[HSE06] Ba2GaZrSe5 [Cmc2_1]: calculated band gap = 0.0 eV
[HSE06] Ca2Hf3S8 [C2/m]: calculated band gap = 2.5 eV
[HSE06] KAgFeBr5 [C2/c]: calculated band gap = 1.7 eV
[HSE06] La2Ti3O9 [P-1]: calculated band gap = 4.2 eV